Within GGA-PBE, Ge₅Si₆C₅ in Cm (at 4 GPa) is found to have a density of states within about 0.4 eV of the Fermi energy of 0.135 states/eV per atom.

TiMoN₂ in P-6 (+4.5% biaxial strain in the (0001) plane) was studied in r²SCAN, where its density of states within about 0.4 eV of the Fermi energy equals 0.184 states/eV per atom.

Within revTPSS, Pd₃P in Pnma is found to have a density of states within about 0.4 eV of the Fermi energy of 0.384 states/eV per atom.

Within GGA-PBEsol, MoMnNi2 in Pmmm (remark: not the ground state) is found to have a density of states within about 0.4 eV of the Fermi energy of 0.970 states/eV per atom and a maximum local spin moment of 2.308 μ_B.

Within LDA, Fe₃PdPt₃Ni₅ in Pmmm is found to have a density of states within about 0.4 eV of the Fermi energy of 0.993 states/eV per atom, a spin polarisation of the electronic states near the Fermi level of -49.81 % and a maximum local spin moment of 2.980 μ_B.

Within PW91, hP12-WB2 in P63/mmc is found to have a density of states within about 0.4 eV of the Fermi energy of 0.281 states/eV per atom.

TaFe₂ in P6₃/mmc was studied in LDA, where its density of states within about 0.4 eV of the Fermi energy equals 1.548 states/eV per atom and its maximum local spin moment equals 0.000 μ_B.

O3-NaTiO₂ was studied in LDA, where its density of states within about 0.4 eV of the Fermi energy equals 0.467 states/eV per atom.

Within LDA, Si₅C₇ in Amm2 (at 0.5 GPa) is found to have a density of states within about 0.4 eV of the Fermi energy of 0.234 states/eV per atom.

Within BLYP, Hf8C3N3 in Cm (Cm order with 67% unlike pairs) is found to have a density of states within about 0.4 eV of the Fermi energy of 0.440 states/eV per atom.

IrCoNi₂Si₈ in P4mm was studied in GGA-PBE, where its density of states within about 0.4 eV of the Fermi energy equals 0.234 states/eV per atom.

Within r²SCAN, Ti₁₂In₂SnSi in P-6m2 is found to have a density of states within about 0.4 eV of the Fermi energy of 0.992 states/eV per atom.

ordered PtGe₀.₃₇₅Si₀.₆₂₅ in Cm was studied in r²SCAN, where its density of states within about 0.4 eV of the Fermi energy equals 0.230 states/eV per atom.

Within GGA-PBEsol, Ti₂TaCo₆Al₃ in Pmm2 (+1% biaxial strain in the (001) plane) is found to have a density of states within about 0.4 eV of the Fermi energy of 0.749 states/eV per atom, a spin polarisation of the electronic states near the Fermi level of -0.25 %, a maximum local spin moment of 0.306 μ_B, a strain energy of 2.117 meV per atom and an average in-plane stress (tensile positive) of 2.399 GPa.

ordered Ta₀.₅Nb₀.₅C in P-6 (+2.25% uniaxial strain along [0001], other dimensions held) was studied in AM05, where its density of states within about 0.4 eV of the Fermi energy equals 0.563 states/eV per atom.

VMoSSeTe₂ in P3m1 was studied in LDA, where its density of states within about 0.4 eV of the Fermi energy equals 0.412 states/eV per atom, its spin polarisation of the electronic states near the Fermi level equals -15.39 % and its maximum local spin moment equals 0.529 μ_B.

Li13Sn5 in P-3m1 was studied in AM05, where its density of states within about 0.4 eV of the Fermi energy equals 0.188 states/eV per atom.

HfTa2C3 in Cmcm was studied in GGA-PBEsol (remark: doubtful), where its density of states within about 0.4 eV of the Fermi energy equals 0.282 states/eV per atom.

Within LDA, MnFe₂PdNi₈ in Pmmm (remark: doubtful) is found to have a density of states within about 0.4 eV of the Fermi energy of 0.985 states/eV per atom.

Within TPSS, ScBP2 in Amm2 is found to have a density of states within about 0.4 eV of the Fermi energy of 0.210 states/eV per atom.

H₃Cu₂O₃Cl in R-3m (+0.8% biaxial strain in the (10-10) plane) was studied in r²SCAN (remark: doubtful: the cell's symmetry or starting geometry may have kept it from a lower structure), where its density of states within about 0.4 eV of the Fermi energy equals 0.412 states/eV per atom, its strain energy equals 0.257 meV per atom and its average in-plane stress (tensile positive) equals 0.707 GPa.

WMo₂N₃ in P-6m2 (+2% biaxial strain in the (11-20) plane) was studied in r²SCAN, where its density of states within about 0.4 eV of the Fermi energy equals 0.481 states/eV per atom and its average in-plane stress (tensile positive) equals 14.41 GPa.

Nb₂TiVS₈ in Cm (+3% biaxial strain in the (001) plane) was studied in r²SCAN, where its density of states within about 0.4 eV of the Fermi energy equals 0.373 states/eV per atom, its spin polarisation of the electronic states near the Fermi level equals 40.35 % and its maximum local spin moment equals 1.688 μ_B.

Within GGA-PBEsol, TiV₂NbO₈ in Pmmm is found to have a density of states within about 0.4 eV of the Fermi energy of 0.498 states/eV per atom, a spin polarisation of the electronic states near the Fermi level of 75.60 % and a maximum local spin moment of 1.163 μ_B.

Within GGA-PBE, W₄Mo₃N₇ in P-6m2 (-1.2% biaxial strain in the (11-20) plane) is found to have a density of states within about 0.4 eV of the Fermi energy of 0.541 states/eV per atom.

NbSiC₂ in P3m1 was studied in GGA-PBE, where its density of states within about 0.4 eV of the Fermi energy equals 0.415 states/eV per atom.

TiTa2NbO8 in C2/m was studied in BLYP, where its density of states within about 0.4 eV of the Fermi energy equals 0.552 states/eV per atom.

Within GGA-PBEsol, Pd₂Ag₇Cu₃Sn₄ in Pm is found to have a density of states within about 0.4 eV of the Fermi energy of 0.312 states/eV per atom.

Within GGA-PBEsol, VO₂ (vanadium dioxide) in I4₁/amd is found to have a density of states within about 0.4 eV of the Fermi energy of 0.642 states/eV per atom, a spin polarisation of the electronic states near the Fermi level of 89.41 %, a maximum local spin moment of 1.048 μ_B and a relative energy vs. the C2/m polymorph of 48.22 meV per atom.

Ti₃O in P312 (-2% biaxial strain in the (0001) plane) was studied in GFN1-xTB (tight binding), where its density of states within about 0.4 eV of the Fermi energy equals 2.520 states/eV per atom.

Within r²SCAN, Ru₅Si₃ in P6₃/mcm is found to have a density of states within about 0.4 eV of the Fermi energy of 0.686 states/eV per atom.

Ga2NP in Amm2 was studied in LDA, where its density of states within about 0.4 eV of the Fermi energy equals 0.100 states/eV per atom.